Calculated properties

CH₅NTeZn (space group Pbca, No. 61) by HSE06 -> calculated direct gap E_g^dir 3.88 eV, bandgap calculated with spin–orbit coupling (SOC) 3.65 eV, calculated smallest direct gap including spin–orbit coupling (SOC) 3.65 eV
Mo₅CrGa₂ (space group P-4m2, No. 115) by r2SCAN -> ε_2^inter(0.5 eV) 94, ε_2^inter(0.75 eV) 61, ε_2^inter(1 eV) 47, ε_2^inter(1.25 eV) 39, ε_2^inter(1.5 eV) 39, ε_2^inter(2 eV) 35
Ac₂MgN₂I₂ (space group I4/mmm, No. 139) by r2SCAN+rVV10 -> E(VB) − E(VB−1) 0.76 eV
Ag₂HfF₈ (space group P-3m1, No. 164) by r2SCAN -> magnetic moment 0.00 Bohr magnetons per atom